DFT results

| formula | system | theory | remark | shortest bond from adsorbate Hf to surface Mo [Å] | shortest bond from adsorbate Br to surface Mo [Å] | largest change in Br-Hf bond length on adsorption [Å] |
|---|---|---|---|---|---|---|
| HfBr4/β-Mo2N(001) (clean surface) | undissociated, 0.69 molecules/nm² | r2SCAN+rVV10 | the surface is metastable, as it has a lower form | 2.91 | 2.68 | 0.214 |